DFT (r2SCAN) run on InAl₂PAs₂ in #119 (remark: without LO-TO splitting) finished: highest optical phonon frequency at Γ = 406 cm^-1
PET-MAD-S 1.6+D3(BJ) (machine-learned potential) run on Rb2CdF2Cl2 in I4/mmm, at 6 GPa (remark: without LO-TO splitting) finished: highest optical phonon frequency at Γ = 450 cm^-1